Relaxed structures from a DFT study of randomly placed Ni atoms on Mo sites in Mo (Im-3m); 3.0 per 100 lattice sites

They can include metastable forms, forms that only their symmetry keeps from distorting, and reference structures, such as a clean host or a free molecule. Many lattices were held, and may come from another functional. Learned potentials proposed many of the starting structures, and made any amorphous part.

A periodic cell (194 Mo and 6 Ni atoms), relaxed in PBEsol with the lattice free:
200
Lattice="-3.1222 -6.2298 -12.4515 3.1242 -12.4465 6.2188 -14.0203 -1.5493 4.6578" pbc="T T T"
Mo -4.698 -7.787 -10.892
Mo -6.257 -9.344 -9.343
Mo -3.119 -9.342 -9.348
Mo -6.246 -6.233 -9.339
Mo -3.114 -6.23 -9.347
Mo -10.912 -7.768 -7.853
Mo -1.559 -14.009 -7.788
Mo -4.68 -10.898 -7.782
Mo -1.56 -10.895 -7.809
Mo -14.021 -7.761 -7.803
Mo -7.803 -7.785 -7.788
Mo -4.677 -7.783 -7.791
Mo -1.56 -7.784 -7.788
Mo -4.683 -4.67 -7.782
Mo -7.793 -10.898 -7.723
Mo -12.456 -9.31 -6.301
Mo -6.242 -15.574 -6.229
Mo -3.125 -15.569 -6.231
Mo -9.347 -12.462 -6.233
Mo -6.228 -12.467 -6.23
Mo -3.116 -12.452 -6.229
Mo -12.466 -12.433 -6.246
Mo -15.574 -9.34 -6.248
Mo -9.359 -9.329 -6.243
Mo -6.233 -9.336 -6.238
Mo -3.121 -9.344 -6.231
Mo -12.462 -6.17 -6.238
Mo -9.352 -6.222 -6.229
Mo -6.242 -6.23 -6.226
Mo -3.121 -6.228 -6.226
Mo -7.791 -17.159 -4.693
Mo -4.682 -17.126 -4.672
Mo -1.556 -17.122 -4.678
Mo -14.021 -13.996 -4.689
Mo -10.905 -14.002 -4.685
Mo -7.792 -13.974 -4.675
Mo -4.679 -14.007 -4.675
Mo -1.543 -14.007 -4.674
Mo -14.004 -10.885 -4.695
Mo -10.848 -10.893 -4.688
Ni -7.792 -10.89 -4.688
Mo -4.734 -10.895 -4.659
Mo -1.572 -10.895 -4.678
Mo -14.018 -7.779 -4.695
Mo -10.908 -7.78 -4.704
Mo -7.794 -7.833 -4.677
Mo -4.678 -7.782 -4.675
Mo -1.562 -7.788 -4.676
Mo -7.795 -4.663 -4.671
Mo -4.677 -4.666 -4.669
Mo -1.555 -4.669 -4.672
Mo -12.459 -9.337 -3.151
Mo -9.353 -18.717 -3.125
Mo -6.234 -18.682 -3.11
Mo -12.456 -15.563 -3.128
Mo -9.345 -15.578 -3.069
Mo -6.239 -15.563 -3.116
Mo -3.123 -15.56 -3.119
Mo 0.003 -15.559 -3.12
Mo -9.345 -12.458 -3.117
Mo -6.224 -12.451 -3.115
Mo -12.464 -12.443 -3.137
Mo -3.122 -12.448 -3.116
Mo 0 -12.447 -3.121
Mo -9.348 -9.329 -3.12
Mo -6.222 -9.337 -3.113
Mo -3.115 -9.34 -3.117
Mo -15.586 -6.224 -3.126
Mo -12.462 -6.223 -3.108
Mo -9.346 -6.226 -3.118
Mo -6.236 -6.225 -3.112
Mo -3.116 -6.229 -3.112
Mo -6.238 -3.112 -3.105
Mo -3.116 -3.114 -3.108
Mo -14.018 -17.116 -1.575
Mo -10.908 -17.118 -1.57
Mo -7.786 -17.126 -1.578
Mo -4.672 -17.111 -1.558
Mo -14.014 -14.001 -1.573
Mo -10.909 -14.003 -1.574
Mo -7.788 -14.005 -1.574
Mo -4.673 -14.009 -1.552
Mo -1.553 -14.008 -1.565
Mo -14.016 -10.891 -1.575
Mo -10.897 -10.889 -1.574
Mo -7.786 -10.896 -1.623
Mo -1.559 -10.894 -1.56
Mo -14.018 -7.776 -1.575
Mo -10.907 -7.771 -1.57
Mo -7.796 -7.776 -1.565
Mo -4.67 -7.779 -1.556
Mo -1.551 -7.775 -1.563
Mo -14.018 -4.662 -1.566
Mo -10.912 -4.667 -1.571
Mo -7.799 -4.666 -1.556
Mo -4.655 -4.672 -1.558
Mo -1.495 -4.668 -1.559
Mo -1.539 -1.561 -1.556
Mo -4.677 -10.895 -1.505
Mo -12.459 -18.668 -0.016
Mo -12.403 -15.558 -0.015
Mo -6.287 -15.557 -0.007
Mo -3.128 -15.558 0
Mo 0.008 -15.557 -0.004
Ni -9.348 -15.546 -0.017
Mo -9.34 -12.502 -0.013
Mo -6.238 -12.454 -0.014
Mo -3.112 -12.453 -0.009
Mo -12.456 -12.444 -0.017
Mo 0.005 -12.445 -0.007
Mo -9.339 -9.357 -0.018
Mo -12.458 -9.333 -0.021
Mo -6.237 -9.328 -0.013
Mo -3.11 -9.328 -0.014
Mo 0.001 -9.333 -0.006
Mo -12.465 -6.225 0.043
Mo -9.345 -6.221 -0.006
Mo -6.228 -6.224 -0.006
Mo -3.116 -6.221 0.002
Mo -0.003 -6.228 0.001
Mo -9.347 -3.108 0.044
Mo -6.236 -3.129 0.005
Mo -3.119 -3.114 0.003
Mo 0.006 -3.099 -0.004
Mo -10.901 -17.121 1.545
Mo -7.779 -17.12 1.544
Mo -10.907 -13.992 1.547
Mo 1.559 -13.997 1.548
Mo -14.014 -10.888 1.538
Mo -10.883 -10.882 1.538
Mo -7.731 -10.884 1.53
Ni -4.671 -10.889 1.548
Mo -14.023 -7.778 1.535
Mo -10.89 -7.775 1.534
Mo -7.786 -7.758 1.549
Mo -14.016 -4.652 1.537
Mo -10.898 -4.653 1.509
Mo -7.788 -4.62 1.542
Ni -7.776 -1.537 1.544
Mo -7.776 -13.993 1.551
Mo -1.556 -14.001 1.55
Mo -4.673 -13.943 1.566
Mo -1.614 -10.891 1.552
Mo 1.548 -10.892 1.551
Mo -4.673 -7.837 1.553
Mo -1.563 -7.785 1.556
Mo -4.677 -4.684 1.575
Mo -1.557 -4.67 1.552
Mo -4.734 -1.562 1.557
Mo -9.336 -15.554 3.042
Mo -6.223 -15.552 3.119
Mo -12.455 -15.548 3.095
Mo -3.111 -12.457 3.122
Mo 0.005 -12.452 3.11
Mo -12.461 -12.415 3.099
Mo -9.336 -12.438 3.097
Mo -6.225 -12.444 3.118
Mo -12.46 -9.268 3.094
Mo -9.346 -9.307 3.096
Mo -6.234 -9.328 3.118
Mo -3.111 -9.333 3.118
Mo 0.007 -9.337 3.105
Ni -12.468 -6.225 3.106
Mo -9.398 -6.157 3.1
Mo -6.253 -6.217 3.105
Mo -3.124 -6.223 3.111
Mo -0.001 -6.222 3.107
Mo -12.4 -3.162 3.097
Ni -9.351 -3.113 3.114
Mo -6.284 -3.118 3.117
Mo -10.899 -10.883 4.647
Mo -7.789 -10.879 4.647
Mo -4.673 -10.892 4.611
Mo -10.892 -13.997 4.652
Mo -7.783 -14.007 4.663
Mo -4.671 -14.003 4.718
Mo -1.552 -14.009 4.672
Mo -1.552 -10.888 4.661
Mo 1.565 -10.894 4.66
Mo -10.888 -7.767 4.654
Mo -7.793 -7.769 4.656
Mo -4.675 -7.777 4.663
Mo -1.549 -7.779 4.663
Mo -7.77 -4.66 4.653
Mo -10.889 -4.649 4.665
Mo -14.012 -1.553 4.653
Mo -12.464 -6.219 6.148
Mo -9.333 -15.553 6.195
Mo -3.114 -12.451 6.223
Mo 0.003 -12.455 6.219
Mo -9.341 -12.436 6.204
Mo -6.241 -12.446 6.216
Mo -12.457 -9.328 6.208
Mo -9.331 -9.329 6.215
Mo -6.225 -9.335 6.235
Mo -10.879 -14.001 7.763
Mo -7.734 -13.994 7.761
Mo -10.892 -10.885 7.764
Mo -7.774 -10.89 7.776
Mo -9.336 -12.469 9.311

A periodic cell (194 Mo and 6 Ni atoms), relaxed in PBEsol with the lattice free:
200
Lattice="0.0056 -6.2207 -12.4527 -12.4535 -6.2207 3.1188 -6.2306 12.4529 -6.2293" pbc="T T T"
Mo -6.224 6.229 -18.624
Mo -7.784 4.668 -17.125
Mo -15.565 0.008 -15.56
Mo -12.45 0.008 -15.561
Mo -6.223 0.037 -15.565
Mo -12.452 3.12 -15.564
Mo -9.331 3.113 -15.56
Mo -6.218 3.17 -15.565
Ni -6.223 6.228 -15.545
Mo -17.117 -1.55 -14.002
Mo -14.001 -1.552 -14.013
Mo -10.867 -1.548 -14.01
Mo -7.722 -1.548 -14.012
Ni -4.69 -1.535 -14.029
Mo -4.668 1.511 -14.008
Mo -17.121 1.573 -14.007
Mo -14.01 1.566 -14.005
Mo -10.888 1.558 -14.007
Mo -7.776 1.558 -13.988
Mo -10.899 4.675 -14.008
Mo -7.789 4.662 -14.004
Mo -4.663 4.653 -14.001
Mo -12.45 -3.107 -12.453
Mo -3.112 -3.105 -12.457
Mo -15.622 0.004 -12.451
Mo -12.47 0.009 -12.454
Mo -15.569 3.118 -12.451
Mo -9.334 6.229 -12.455
Mo -6.22 6.225 -12.507
Mo -6.226 9.337 -12.455
Mo -15.556 -6.206 -12.448
Mo -3.106 -6.221 -12.445
Mo -15.564 -3.103 -12.449
Mo -9.334 -3.103 -12.421
Mo -6.233 -3.108 -12.445
Mo -9.335 0.005 -12.444
Mo -6.225 0.013 -12.444
Mo -3.111 0.011 -12.445
Mo -12.452 3.118 -12.449
Mo -9.34 3.11 -12.427
Mo -6.224 3.114 -12.448
Mo -4.669 -1.552 -10.953
Mo -14.062 -7.77 -10.889
Mo -10.911 -7.772 -10.893
Mo -7.781 -7.772 -10.896
Mo -4.662 -7.775 -10.891
Mo -14.009 -4.661 -10.912
Mo -10.898 -4.661 -10.904
Mo -7.78 -4.662 -10.9
Mo -4.668 -4.656 -10.899
Mo -1.557 -4.665 -10.896
Mo -14.006 -1.552 -10.897
Mo -10.897 -1.553 -10.904
Mo -1.558 -1.555 -10.901
Mo -7.78 -1.534 -10.9
Mo -17.113 1.572 -10.887
Mo -14.004 1.559 -10.874
Mo -10.891 1.565 -10.888
Mo -4.681 1.562 -10.892
Mo -14.013 4.676 -10.897
Mo -10.897 4.677 -10.895
Mo -7.785 4.67 -10.891
Mo -4.668 4.671 -10.902
Mo -7.78 7.779 -10.894
Mo -7.791 1.568 -10.833
Mo -6.219 6.227 -9.359
Mo -12.451 -9.33 -9.331
Mo -9.331 -9.311 -9.339
Mo -12.453 -6.211 -9.34
Mo -9.336 -6.16 -9.343
Mo -6.208 -6.211 -9.343
Mo -3.051 -6.22 -9.339
Mo -15.545 -3.109 -9.33
Mo -12.399 -3.102 -9.337
Ni -9.316 -3.114 -9.331
Mo -6.29 -3.096 -9.339
Mo -3.131 -3.105 -9.341
Mo -15.56 0.009 -9.339
Mo -12.447 0.003 -9.337
Mo -9.359 -0.046 -9.338
Mo -6.236 0.01 -9.333
Mo -3.124 0.009 -9.337
Mo -15.564 3.124 -9.332
Mo -12.451 3.112 -9.333
Mo -9.347 3.109 -9.286
Mo -6.229 3.132 -9.333
Mo -3.119 3.116 -9.339
Mo -12.456 6.234 -9.34
Mo -9.331 6.221 -9.334
Mo -6.221 9.339 -9.337
Mo -10.897 -7.769 -7.781
Mo -7.785 -7.769 -7.782
Mo -14.007 -4.657 -7.777
Mo -10.9 -4.662 -7.781
Mo -7.777 -4.652 -7.778
Mo -4.67 -4.663 -7.788
Mo -1.56 -4.66 -7.775
Mo -1.56 -1.55 -7.787
Mo -14.008 -1.545 -7.78
Mo -10.899 -1.539 -7.784
Mo -7.783 -1.481 -7.775
Mo -4.679 -1.547 -7.804
Mo -17.116 1.562 -7.777
Mo -10.851 1.554 -7.786
Ni -7.79 1.556 -7.797
Mo -4.735 1.563 -7.78
Mo -7.778 4.625 -7.784
Mo -17.129 4.68 -7.787
Mo -14.006 4.67 -7.779
Mo -10.885 4.666 -7.802
Mo -4.672 4.672 -7.76
Mo -10.893 7.776 -7.786
Mo -7.763 7.767 -7.781
Mo -13.989 1.56 -7.725
Mo -9.338 -3.087 -6.287
Mo -12.456 -9.383 -6.221
Mo -12.466 -6.232 -6.224
Mo -9.342 -6.211 -6.228
Mo -6.22 -6.22 -6.222
Mo -12.451 -3.102 -6.226
Mo -6.228 -3.099 -6.232
Mo -3.116 -3.101 -6.227
Mo -15.572 0.001 -6.229
Mo -12.444 0.007 -6.224
Mo -9.348 0.05 -6.221
Mo -6.234 0.018 -6.206
Mo -3.126 0.009 -6.224
Mo -15.553 3.12 -6.229
Mo -12.378 3.121 -6.234
Ni -9.343 3.115 -6.215
Mo -6.282 3.119 -6.216
Mo -3.139 3.121 -6.226
Mo -15.567 6.228 -6.222
Mo -12.448 6.22 -6.224
Mo -9.335 6.168 -6.222
Mo -6.227 6.221 -6.229
Mo -9.34 9.318 -6.231
Mo -6.222 9.336 -6.222
Mo -10.896 -7.769 -4.669
Mo -10.901 -4.657 -4.672
Mo -7.784 -4.659 -4.674
Mo -4.664 -4.665 -4.672
Mo -14.031 -4.642 -4.666
Mo -4.67 -1.555 -4.671
Mo -1.556 -1.556 -4.67
Mo -14.008 -1.492 -4.672
Mo -10.904 -1.55 -4.672
Mo -7.793 -1.544 -4.677
Mo -10.944 1.539 -4.674
Mo -17.068 1.562 -4.663
Ni -14.017 1.575 -4.668
Mo -7.799 1.553 -4.723
Mo -4.679 1.571 -4.671
Mo -1.556 1.555 -4.674
Mo -14.002 4.611 -4.67
Mo -17.117 4.671 -4.665
Mo -10.89 4.664 -4.673
Mo -7.767 4.661 -4.669
Mo -14.011 7.766 -4.669
Mo -10.891 7.778 -4.671
Mo -7.785 7.779 -4.671
Mo -4.669 7.782 -4.672
Mo -4.68 4.676 -4.605
Mo -9.337 3.114 -3.152
Mo -12.458 -6.218 -3.111
Mo -9.336 -6.219 -3.109
Mo -12.467 -3.102 -3.109
Mo -9.346 -3.102 -3.135
Mo -6.227 -3.109 -3.116
Mo -3.107 -3.112 -3.109
Mo -15.57 0 -3.106
Mo -12.455 0 -3.105
Mo -9.334 0.012 -3.119
Mo -6.224 0.003 -3.112
Mo -3.114 0.007 -3.11
Mo -15.567 3.119 -3.108
Mo -12.436 3.117 -3.115
Mo -6.234 3.111 -3.118
Mo -3.117 3.114 -3.124
Mo -9.337 6.218 -3.113
Mo -10.9 -4.662 -1.553
Mo -7.782 -4.663 -1.552
Mo -10.894 -1.551 -1.553
Mo -1.551 -1.559 -1.552
Mo -14.019 -1.547 -1.553
Mo -7.785 -1.546 -1.559
Mo -4.664 -1.545 -1.553
Mo -14.005 1.572 -1.611
Mo -10.897 1.562 -1.564
Mo -7.786 1.567 -1.576
Mo -4.676 1.612 -1.555
Mo -1.563 1.561 -1.553
Mo -12.454 -6.219 0.025
Mo -12.461 -3.104 0.005
Mo -9.338 -3.108 0.002
Mo -6.22 -3.113 0.001
Mo -12.458 0 -0.005
Mo -9.339 0.012 -0.001
Mo -6.223 0.001 -0.005
Mo -10.896 -4.666 1.566

A periodic cell (194 Mo and 6 Ni atoms), relaxed in PBEsol with the lattice free:
200
Lattice="0.0001 12.4449 6.2237 -0.0024 6.2235 -12.4494 -15.583 0.0011 -0.0025" pbc="T T T"
Mo -14.031 7.784 -10.901
Mo -10.91 7.78 -10.898
Mo -7.789 7.775 -10.899
Mo -4.674 7.776 -10.899
Mo -1.562 7.798 -10.895
Mo -3.119 9.315 -9.357
Mo -12.471 6.231 -9.342
Mo -9.353 6.216 -9.34
Mo -6.227 6.206 -9.346
Mo -3.117 6.153 -9.338
Mo -0.008 6.223 -9.339
Mo -12.472 9.341 -9.34
Mo -9.35 9.335 -9.344
Mo -6.233 9.332 -9.338
Mo -0.005 9.339 -9.337
Mo -15.578 12.447 -9.33
Mo -6.237 12.448 -9.321
Mo -3.13 12.441 -9.33
Mo -14.031 4.663 -7.78
Mo -10.915 4.661 -7.795
Mo -7.783 4.657 -7.787
Mo -4.68 4.659 -7.777
Mo -1.557 4.665 -7.771
Mo -14.025 7.775 -7.786
Mo -10.909 7.771 -7.783
Mo -7.794 7.769 -7.786
Mo -4.677 7.768 -7.782
Mo -1.562 7.775 -7.779
Mo -14.022 10.886 -7.78
Mo -10.905 10.889 -7.774
Mo -7.793 10.886 -7.781
Mo -4.678 10.881 -7.775
Mo -1.565 10.896 -7.779
Mo -14.034 14 -7.774
Mo -10.906 14.004 -7.778
Mo -7.787 13.997 -7.77
Mo -4.673 13.999 -7.784
Mo -1.564 14.003 -7.84
Ni -9.373 3.118 -6.206
Mo -3.124 3.117 -6.219
Mo -15.577 6.23 -6.228
Mo -12.464 6.217 -6.224
Mo -9.352 6.154 -6.231
Mo -6.244 6.223 -6.229
Mo -3.118 6.216 -6.225
Mo -12.464 9.333 -6.223
Mo -9.356 9.309 -6.23
Mo -6.234 9.331 -6.221
Mo -3.115 9.329 -6.234
Mo -0.004 9.335 -6.222
Mo -12.467 12.448 -6.23
Mo -9.348 12.443 -6.222
Mo -6.238 12.441 -6.173
Mo -0.003 12.442 -6.227
Mo -3.124 12.452 -6.222
Mo -12.468 15.56 -6.231
Mo -9.355 15.561 -6.214
Mo -6.23 15.552 -6.228
Mo -3.115 15.564 -6.174
Mo -0.003 15.558 -6.231
Mo -14.029 4.661 -4.673
Mo -10.919 4.656 -4.664
Mo -7.783 4.664 -4.675
Mo -4.683 4.667 -4.679
Mo -1.555 4.668 -4.674
Mo -14.025 7.773 -4.668
Mo -10.907 7.775 -4.67
Mo -7.791 7.772 -4.672
Mo -4.675 7.772 -4.669
Mo -14.029 10.891 -4.667
Mo -7.798 10.884 -4.674
Mo -4.67 10.886 -4.671
Mo -1.565 10.891 -4.666
Mo -14.024 14.001 -4.666
Mo -10.907 14 -4.665
Mo -7.797 14.008 -4.667
Mo -4.677 13.995 -4.687
Mo -1.557 13.989 -4.694
Mo -14.024 17.112 -4.666
Mo -10.907 17.11 -4.689
Mo -7.792 17.106 -4.668
Mo -4.684 17.11 -4.675
Mo -1.551 17.123 -4.683
Mo -1.565 7.777 -4.649
Mo -10.906 10.892 -4.647
Mo -9.334 3.112 -3.183
Mo -12.482 3.111 -3.121
Mo -6.181 3.114 -3.123
Ni -3.113 3.112 -3.119
Mo -0.061 3.111 -3.114
Mo -12.473 6.23 -3.105
Mo -9.352 6.224 -3.116
Mo -6.226 6.243 -3.11
Mo -3.12 6.164 -3.112
Mo -0.009 6.219 -3.114
Mo -12.468 9.335 -3.105
Mo -9.347 9.337 -3.11
Mo -3.122 9.339 -3.109
Mo -0.002 9.334 -3.106
Mo -6.235 9.393 -3.106
Mo -12.455 12.442 -3.117
Mo -9.292 12.446 -3.109
Ni -6.262 12.445 -3.105
Mo -0.022 12.446 -3.107
Mo -3.173 12.505 -3.11
Mo -6.177 15.499 -3.119
Mo -12.482 15.558 -3.116
Mo -9.332 15.552 -3.057
Ni -3.099 15.573 -3.136
Mo -0.07 15.556 -3.117
Mo -14.03 1.567 -1.562
Mo -10.906 1.559 -1.567
Mo -7.786 1.565 -1.565
Mo -4.68 1.552 -1.56
Mo -1.555 1.554 -1.552
Mo -14.023 4.664 -1.567
Mo -10.909 4.67 -1.558
Mo -7.792 4.669 -1.568
Mo -4.687 4.669 -1.562
Mo -14.034 7.774 -1.555
Mo -10.905 7.781 -1.553
Mo -7.786 7.773 -1.561
Mo -4.669 7.785 -1.554
Mo -14.02 10.9 -1.559
Mo -4.673 10.903 -1.56
Mo -1.566 10.891 -1.553
Mo -14.033 14.008 -1.564
Mo -10.909 13.989 -1.566
Mo -7.784 14.007 -1.559
Mo -1.564 13.993 -1.551
Mo -1.556 4.677 -1.545
Mo -1.564 7.78 -1.498
Mo -10.905 10.892 -1.49
Mo -7.803 10.88 -1.547
Mo -4.678 14.005 -1.535
Mo -3.121 3.113 -0.058
Mo -6.243 12.438 -0.063
Mo -15.574 0.003 -0.007
Mo -12.463 0.006 -0.004
Mo -9.352 0.002 -0.007
Mo -12.465 3.12 -0.006
Mo -9.349 3.114 -0.027
Mo -6.229 3.118 -0.004
Mo -0.007 3.118 0.001
Mo -15.574 6.232 0.002
Mo -12.466 6.23 0.003
Mo -9.348 6.229 0
Mo -6.234 6.234 0.009
Mo -3.123 6.218 -0.006
Mo -15.58 9.338 -0.004
Mo -12.475 9.334 -0.002
Mo -9.348 9.34 0.001
Mo -6.231 9.341 0
Mo -3.119 9.337 0.005
Mo -15.58 12.435 -0.003
Mo -12.477 12.453 -0.005
Mo -9.341 12.527 -0.01
Mo -3.122 12.451 -0.002
Mo -15.575 15.555 -0.005
Mo -12.409 15.552 -0.007
Mo -6.279 15.551 -0.008
Mo -14.029 4.674 1.549
Mo -7.789 4.667 1.55
Ni -10.885 10.898 1.528
Mo -4.689 10.898 1.55
Mo -14.028 14.001 1.543
Mo -7.776 13.999 1.546
Mo -4.675 14.004 1.544
Mo -1.556 13.977 1.542
Mo -10.907 4.688 1.557
Mo -4.672 4.669 1.554
Mo -1.558 4.727 1.558
Mo -14.078 7.785 1.561
Mo -10.92 7.842 1.558
Mo -7.778 7.783 1.558
Mo -4.614 7.783 1.556
Ni -1.558 7.762 1.576
Mo -1.549 10.834 1.551
Mo -13.975 10.893 1.556
Mo -7.851 10.898 1.553
Mo -10.92 13.937 1.559
Mo -12.46 6.23 3.11
Mo -9.349 6.226 3.113
Mo -15.577 9.345 3.113
Mo -12.473 9.335 3.111
Mo -9.339 9.333 3.116
Mo -6.233 9.336 3.11
Mo -3.122 9.363 3.136
Mo -12.475 12.442 3.115
Mo -6.228 12.441 3.092
Mo -0.006 12.446 3.108
Mo -9.348 12.457 3.113
Mo -3.116 12.51 3.108
Mo -10.905 10.893 4.605
Mo -14.02 10.897 4.672
Mo -7.792 10.891 4.666
Mo -4.677 10.893 4.672
Mo -1.56 10.891 4.662
Mo -6.245 12.445 6.215
Mo -3.115 12.445 6.22
